Calculated properties

1. cubic AgPd2Ge (space group Fm-3m): PET-OMat-S (machine-learned potential) formation energy from the elements -0.2 eV atom⁻¹
2. hexagonal SnWS4 (space group P-6m2): LAK (remark: doubtful: it includes the strain energy of another functional's geometry) formation energy from the elements -0.4 eV atom⁻¹